* the reaction AlClI2* → AlI2* + Cl* on Al-terminated γ-TiAl(110): harmonic transition-state theory on optB88-vdW//rev-vdW-DF2 (remark: the same calculation in rev-vdW-DF2 missed its lab check on barriers) log10 of the forward rate coefficient in s⁻¹ at 200 °C 11.1, log10 of the forward rate coefficient in s⁻¹ at 300 °C 11.4, log10 of the forward rate coefficient in s⁻¹ at 400 °C 11.6, common logarithm of the rate constant of the back reaction in s⁻¹ per site, at 300 °C and unit coverages 11.9, log10 of the probability of reaction per surface impingement from the gas at 300 °C 0.0